{"formula": "β-Ga2O3 (C2/m) with substitutional Al_Ga at a concentration of 1.6×10²¹ cm⁻³ (4.17% of Ga sites)", "case": "periodic array of neutral dopants, site beside 6 O, at the undoped r2SCAN lattice, site symmetry m, no spin-orbit coupling", "xc": "LAK on r²SCAN geometries", "remark": "the same calculation in HSE06 missed its lab check; another form is close in energy, and other methods may prefer it", "calculated Δ(EC − EV) on doping for the host-like band edges [eV]": 0.022}
{"formula": "amorphous oxide of In and Zn in the atomic ratio 1:1", "case": "Zn atom (bonded to 4 O; 2.97 Å from the defect) at an O vacancy holding one H (charge -1; as H on metal; the missing O was bonded to 3 In and 1 Zn; nearest metals In at 1.7 Å, In at 2.3 Å, In at 2.5 Å, In at 2.5 Å and Zn at 3.5 Å)", "xc": "HSE06 on r²SCAN geometries", "remark": "such values missed their lab check; a learned potential made the glass; it may ionize in a larger cell; metals trap two of the electrons, and in HSE06 such forms are almost never as stable as charge +1; the sign means little, as η is near 1", "⁶⁷Zn C_Q [MHz]": -15.9}
{"formula": "NH2/NH-terminated β-Si3N4(0001) with 6.0 NH2 nm⁻² and 6.0 NH nm⁻²", "case": "N atom (in C4H15HfN4; bonded to 2 C and Hf; one of 2 alike) of the adsorbed product of the step N-Hf(NMe2)3* + N2H4 → N-Hf(NMe2)2(NHNH2)* + HNMe2 (earlier: Hf(NMe2)4 binds at N-H and loses NMe2 as HNMe2), coverage 0.67 per nm²", "xc": "PBEsol ΔSCF on r²SCAN+rVV10 geometries", "remark": "not checked against measurements; the product may have lower forms", "N 1s XPS chemical shift vs. N bonded to 2 C and one Hf in gaseous tetrakis(dimethylamido)hafnium [eV]": -1.70}
{"formula": "HfF4 surface with (100) orientation", "case": "top Hf atom (originally bonded to 6 F) carrying 3 CH3 (the surface has 3 F fewer), 1.52 nm² cell", "xc": "r²SCAN+rVV10", "q_Bader(Hf) [e]": 2.58, "total Bader charge of the ligands [e]": -1.56, "Hf atom outward displacement [angstrom]": 0.23, "shortest bond distance from the Hf atom to the surface [angstrom]": 2.09, "number of surface atoms still bonded to the Hf atom": 4}
{"formula": "oxidation of the In–P bond in the InP cluster model In(OH)2(H2O)-PH2 by Cl2 in aqueous solution", "case": "3 further explicit waters, etchant at 1 mol/L, multistep oxidation", "xc": "PBE0-D3(BJ)/SMD//B3LYP-D4", "remark": "this method missed its lab check; the change with temperature is unreliable; rough, as its top isn't a saddle; the metal has fewer neighbors than in many solids, so may react far more easily than its film; the metal may hold too few waters; ωB97M-V's barriers on metals are below measured ones", "log10(k_Eyring/s⁻¹) per bond at 80 °C with 1 mol/L etchant": 11.0}
{"formula": "amorphous oxide of In and Zn in the atomic ratio 1:3", "case": "Zn atom (bonded to 4 O; 3.50 Å from the defect) at an O vacancy holding one H (charge +1; as H on metal; the missing O was bonded to 1 In and 3 Zn; nearest metals In at 1.9 Å, Zn at 2.0 Å, Zn at 2.0 Å, Zn at 2.3 Å and Zn at 3.4 Å)", "xc": "r²SCAN", "remark": "not checked against measurements; a learned potential made the glass; includes a lasting rearrangement of the glass; without the cell's charged background, about 0.2 eV higher per unit of positive charge; with the core hole its sign may differ", "Zn 1s binding energy shift without final-state effects, relative to the Zn average in the defect-free film [eV]": 0.18, "Zn 1s binding energy shift in the initial-state approximation, relative to the same atom without the defect [eV]": -0.14}
{"formula": "gas-phase dissociation BMe3(AsH3) → BMe2(AsH3) + CH3", "xc": "ωB97M-V//ωB97X-D3(BJ)", "remark": "not checked against measurements", "ΔE_diss(0 K) [eV]": 4.11}
{"formula": "SiH2Cl2 adsorbed on bare anatase TiO2(101)", "case": "coverage 0.86 per nm², intact", "xc": "r²SCAN+rVV10", "remark": "at best metastable, as a reacted form is lower in r2SCAN+rVV10", "surface distortion energy [eV]": 0.04, "distortion energy of the adsorbate, E_dist,ads [eV]": 0.02, "interaction term of the adsorption energy, with adsorbate and surface in their deformed geometries [eV]": -0.80, "ΔEc,nl on adsorption (nonlocal dispersion term) [eV]": -0.33, "change in zero-point energy upon adsorption [eV]": 0.03, "highest adsorbate harmonic frequency [1/cm]": 2324}
{"formula": "Sc adatom on L12 Al3Sc(100) (Al/Sc-terminated)", "case": "ideal cut, lowest-energy termination", "xc": "RPBE + transition-state theory with r²SCAN vibrations", "remark": "the same calculation in r2SCAN missed its lab check on pure metals' adatoms; uses lower magnetic states in which it wasn't relaxed", "base-10 logarithm of the defect diffusion coefficient (cm²/s) at 300 °C": -5.5, "log10 of the surface diffusion coefficient for mass transport times layer thickness, δD_s in cm³/s, at 100 °C for the stoichiometric crystal": -46.4, "log10 of the surface diffusion coefficient for mass transport times layer thickness, δD_s in cm³/s, at 300 °C for the stoichiometric crystal": -33.4, "log10 of the surface diffusion coefficient for mass transport times layer thickness, δD_s in cm³/s, at 400 °C for the stoichiometric crystal": -29.8}
{"formula": "low-density amorphous InGaZnO4 (5.24 g/cm³)", "case": "O atom (bonded to 2 Ga and 1 Zn; 2.28 Å from the defect) at interstitial H (charge -1; as a hydroxyl; nearest metals Zn at 2.4 Å, Ga at 2.6 Å, In at 2.6 Å, In at 2.7 Å and Ga at 2.9 Å)", "xc": "LAK on r²SCAN geometries", "remark": "such values missed their lab check; a learned potential made the glass; metals trap two of the electrons, and in HSE06 such forms are almost never as stable as charge +1", "nuclear quadrupole coupling constant C_Q of ¹⁷O [MHz]": 4.47}
{"formula": "Ir in place of one Cu atom 1.0 Å below the Al-terminated θ-CuAl2(001) surface", "xc": "rev-vdW-DF2", "remark": "this method missed its lab check on pure metals", "substitution energy of Ir for Cu relative to bulk Ir and bulk Cu [eV]": -1.86, "E_seg (vs. equivalent site 3.5 Å deep, negative when this site is preferred) [eV]": -0.15}
{"formula": "bare (0001) face of ruthenium", "case": "reaction Ru(tmm)(CO)3 → Ru(tmm)(CO)2* + CO* (Ru(tmm)(CO)3 = tricarbonyl(trimethylenemethane)ruthenium) at a full inhibitor layer of benzenethiol (bound by PhSH → C6H5* + S* + ½ H2; 1.9 per nm²), 1.57 nm² cell", "xc": "r²SCAN+rVV10", "remark": "not checked against measurements; the inhibitors move aside, over an unknown barrier", "reaction energy to the adsorbed products, relative to the separated reactants [eV]": -1.25}
{"formula": "TiSi2 (titanium disilicide)", "sg": "Fddd, no. 70", "case": "Sb_Si center, with a the shortest axis and c the longest", "xc": "PBEsol", "remark": "not checked against measurements", "defect formation energy relative to the lowest-energy Sb site at the Ti-rich limit where a native defect becomes spontaneous [eV]": 0.00, "defect formation energy relative to the lowest-energy Sb site at the Si-rich limit where a native defect becomes spontaneous [eV]": 0.18, "formation energy above that of the most favorable Sb site, for chemical potentials at the middle of their allowed range [eV]": 0.00}
{"formula": "hydrogenated amorphous silicon carbonitride (SiCN:H) with 21% H (modelled as Si46N32C26H28)", "case": "one NH3 molecule, at one cell's lowest site, centred 1.57 Å from the nearest atom of the undisturbed glass, closest contact H to H 1.62 Å", "xc": "r²SCAN+rVV10", "remark": "not checked against measurements; the glass is a bond-switching model; bonds of the glass change; for the intact gas, which may also react with the glass", "solution energy E_sol (gas-phase reference, negative = bound) [eV]": -0.67, "ZPE correction to E_sol [eV]": 0.12}
{"formula": "Ta in place of Hf paired with N in place of O at the 180° domain wall on (010) in polar orthorhombic (Pca21) Hf0.5Zr0.5O2", "case": "with the tetragonal pattern reversed and the polar layers in register, which is locally Pbca, cations ordered in planes that alternate along c, charge 0, defect at (0, 0, 0) and (0.25, -0.25, 0.25) of the non-polar parent's cell, 3-fold O site, one defect per 53 Å² of wall, wall moving with oxygen crossing the cation plane", "xc": "HSE06 on r²SCAN+rVV10 geometries", "remark": "not checked against measurements", "energy barrier for the domain wall to step through the defect in the easier direction [eV]": 0.874, "energy barrier for the domain wall to step through the defect in the harder direction [eV]": 0.987, "highest overall energy barrier for domain-wall motion past the defect in the easier direction [eV]": 0.939, "overall energy barrier for the domain wall to pass the defect, harder direction [eV]": 0.987, "activation energy for motion of an equal area of pristine domain wall [eV]": 0.849}
{"formula": "the Rh vacancy on Rh/Si-terminated B20 RhSi(100)", "case": "ideal cut, lowest-energy termination", "xc": "r²SCAN", "remark": "not checked against measurements", "effective energy of formation at 300 °C with respect to the bulk stoichiometric crystal [eV]": 1.09}
{"formula": "wurtzite ZnO", "sg": "P63mc", "case": "vacancy of O next to a vacancy of O, net spin 1 μB at charge +1 and 0 μB at charge 0", "xc": "HISS", "remark": "one charge is never the lowest (negative U); the pair isn't bound at some charges; from an extrapolated curve; such barriers missed their lab check, and real ones can be far lower", "classical barrier to electron trapping by the defect in charge state +1, from configuration-coordinate curves [eV]": 0.00}
{"formula": "C-type dysprosia", "case": "W_i center", "xc": "DD-RSH-CAM", "remark": "a lower state may be missing; a further charge may be stable; this method missed its lab check", "maximum stable charge state [e]": 6, "lowest stable charge state [e]": 0.00}
{"formula": "wurtzite Al0.67Sc0.33N(0001) capacitor with Ru(0001) electrodes under short-circuit boundary conditions", "case": "8 cation planes thick, ordered alloy with zigzag chains of the rarer cation, hcp Ru strained to fit the film, abrupt single-domain model", "xc": "PBEsol with a finer k-mesh on r²SCAN+rVV10 geometries", "remark": "the same calculation in HSE06 missed its lab check", "electron barrier Φe at the interface with negative bound polarization charge [eV]": 1.17, "electron Schottky barrier height with polarization pointing toward the interface [eV]": 1.44, "hole barrier Φh at the interface with negative bound polarization charge [eV]": 1.68, "p-type SBH (polarization into the interface) [eV]": 1.42}
{"formula": "single gas-phase pair of neutral He and B atoms", "case": "lowest electronic state found, head-on collision, by centre-of-mass energy", "xc": "scalar-relativistic CCSD(T)", "remark": "not checked against measurements", "distance of closest approach r0 at E = 1 eV [angstrom]": 1.549, "distance of closest approach r0 at E = 3 eV [angstrom]": 1.091, "distance of closest approach r0 at E = 10 eV [angstrom]": 0.769, "distance of closest approach r0 at E = 30 eV [angstrom]": 0.562, "distance of closest approach r0 at E = 100 eV [angstrom]": 0.365, "distance of closest approach r0 at E = 300 eV [angstrom]": 0.2073}
{"formula": "adsorbed NH2 on the (111) surface of rhodium", "case": "1.01 nm² cell", "xc": "optB88-vdW//rev-vdW-DF2", "remark": "a forced packing, past saturation", "average formation energy per adsorbate with respect to NH3 and H2 gases, 15.9 adsorbates/nm² [eV]": 0.96}
{"formula": "free-standing α-Ga2O3 in the corundum structure (R-3c, (11-20) slab, thickness = 6 cation layers)", "case": "indexed on a 5.0 × 5.0 × 13.4 Å cell, with 2 HF taken up on each face per 39 Å² cell", "xc": "PBEsol on r²SCAN+rVV10 geometries", "remark": "not checked against measurements; sensitive to the arrangement of H", "absolute value of the vacuum-level discontinuity across the film [eV]": 0.00}
{"formula": "Al(110) substrate with a pseudomorphic Co coating", "xc": "RPBE", "remark": "the same calculation in r2SCAN+rVV10 missed its lab check on wetting", "energy to add 2 monolayers together from the unstrained bulk metal, per cell with one atom in each [eV]": 0.73}
{"formula": "α-cristobalite SiO2(101) with 4.9 single silanols per nm²", "case": "N atom (in Cl2H3HfN2; bonded to 2 H, N and Hf) of the adsorbed product of the step O-HfCl3* + N2H4 → O-HfCl2(NHNH2)* + HCl (earlier: HfCl4 binds at O-H and loses Cl as HCl), coverage 0.61 per nm²", "xc": "PBEsol ΔSCF on r²SCAN+rVV10 geometries", "remark": "not checked against measurements; the product may have lower forms", "N 1s core-level shift with respect to N bound to 2 H and another N in gaseous N2H4 [eV]": 0.65}